Computed values

Crystal	Case	Theory	Remark	log k (base 10, k in s⁻¹) for the surface reaction from the adsorbed state at 250 °C
methylated amorphous SiO2 (a model of SiOCH), with 2.8 Si-CH3 and 1.4 OH per nm², carrying the product of O-H* + Ru(dmbd)(CO)3 → O-Ru(CO)3(dmbd·H)*	reaction Ru(CO)3(dmbd·H)* + H2 → RuH(CO)3(dmbd·H)* + H* (with that H on an atom that held the fragment), 1.45 nm² cell, gas at 10 Pa	transition-state theory on HSE06-D3(BJ)//r2SCAN+rVV10	not checked against measurements; one patch of a glass that a learned potential made; the slab may have a lower form; with estimated vibrations	1.1
amorphous HfO2 with 6.7 OH per nm²	reaction O-H* + RuCpEt(CO)2 → O-Ru(C5H5)(CO)2* + C2H6 (RuCpEt(CO)2 = dicarbonyl(cyclopentadienyl)(ethyl)ruthenium), 1.19 nm² cell, gas at 10 Pa	transition-state theory on rev-vdW-DF2//r2SCAN+rVV10	this method missed its lab check on sticking probabilities; one patch of a glass that a learned potential made; with estimated vibrations	-2.3
amorphous Si3N4, surface groups: 4.3 NH2/nm² + 4.3 NH/nm²	reaction N-H* + Hf(NMe2)4 → N-Hf(NMe2)3* + HNMe2 (Hf(NMe2)4 = tetrakis(dimethylamido)hafnium) at a full inhibitor layer of acetylacetone (enol) (bound by Hacac + NH2* → C5H7O2* + NH3; 3.4 per nm²), 1.16 nm² cell, gas at 10 Pa	transition-state theory on rev-vdW-DF2//r2SCAN+rVV10	not checked against measurements; from a constrained structure, not a true saddle; its edge-sharing tetrahedra may be unusually reactive; one patch of a glass that a learned potential made; the slab has a lower form; with estimated vibrations	-44.7
amorphous Al2O3 with 7.2 OH per nm²	reaction O-H* + Ru(tmm)(CO)3 → O-Ru(CO)3(tmm·H)* (Ru(tmm)(CO)3 = tricarbonyl(trimethylenemethane)ruthenium) at a full inhibitor layer of ethanol (bound by EtOH + OH* → C2H5O* + H2O; 5.4 per nm²), less one molecule per cell,, 1.11 nm² cell, gas at 10 Pa	transition-state theory on ωB97M-V//r2SCAN+rVV10	not checked against measurements; one patch of a glass that a learned potential made; the slab has a lower form; with estimated vibrations	-18.0